Calculated properties

| crystal | system | method | result |
|---|---|---|---|
| A15 Nb3Si | vanadium-for-niobium substitution, 1 of 24 replaced | HSE06 | density of states within about 0.4 eV of the Fermi level 0.871 states/eV per atom |
| Ca2Ir2In | (100) film, about 10 Å thick (on the ordered crystal's own axes) | LDA | work function 2.57 eV |